Computed values

When the uncharged aqueous species [Pd(C3H2O4)(H2O)2] (square planar, singlet, ligand bound by 2 carboxyl O; ligand, in any protonation state: malonate) is calculated with B3LYP-D4/C-PCM with no outer waters, the Pd–O_carboxyl bond distance is 1.984 Å and the palladium–water bond length is 2.084 Å.